DFT results

clean W(110), Ru atom (bonded to 5 C, and to 2 W of the surface) of intact adsorbed tricarbonyl(1,3-cyclohexadiene)ruthenium, adsorbed at a surface density of 0.88 × 10¹⁴ per cm² by r²SCAN+rVV10 (remark: partly dissociated, with a bond stretched by over 18%) → shortest bond length Ru-C 1.88 Å, longest bond length Ru-C 2.38 Å, shortest bond length Ru-W (to the surface) 2.55 Å, longest bond length Ru-W (to the surface) 2.96 Å, height above the adsorbate-free surface's top heavy atom 2.2 Å